compound & space group & system & functional & scalar surface stress ½ Tr f (positive if tensile) [N/m] \\
\hline
cubic InPt₄Sm (110) surface & F-43m & terminated by half a layer of Pt, with SmPt₂In beneath & r2SCAN meta-GGA & 1.5 \\
monoclinic Rh₇Zr₃Si₄ (001) surface & C2/m & terminated by half a layer of Zr, with Rh beneath & r2SCAN meta-GGA & 0.3 \\